Task: estimate the r2SCAN meta-GGA result for the (001) surface of FePd2Ni6 (#12) (10.8 Å film).
Answer: surface energy 2.00 J/m2

Q: What does HSE06 hybrid DFT give for the (100) surface of SrIr2SnSb (P4/nmm) (8.8 Å film) (remark: doubtful: it includes the strain energy of another functional's geometry)?
A: The surface energy is 0.94 J/m2.

Task: estimate the SevenNet-l3i5 (machine-learned potential) result for the (100) surface of LaRhPdSi2 (#119) (6.2 Å film).
Answer: surface energy 1.09 J/m2

Q: What does r2SCAN meta-GGA give for the (100) surface of TaNb2Si2 (#127) (13.4 Å film)?
A: The surface energy is 2.58 J/m2.

Q: What does r²SCAN+SOC give for the (001) surface of ZrInSn (#63) (6.2 Å film) (remark: doubtful: it includes the strain energy of another functional's geometry)?
A: The surface energy is 1.20 J/m2.

Task: estimate the EAM (force field) result for the (110) surface of Ta3Mo2Fe (P4/mmm) (8.9 Å film).
Answer: surface energy 2.21 J/m2

Task: estimate the MACE-MPA-0 (machine-learned potential) result for the (100) surface of Ga2BAs3 (I-4m2) (7.5 Å film).
Answer: surface energy 0.47 J/m2

Task: estimate the r²SCAN+SOC result for the (110) surface of ScZrN2 (#123) (4.5 Å film).
Answer: surface energy 1.58 J/m2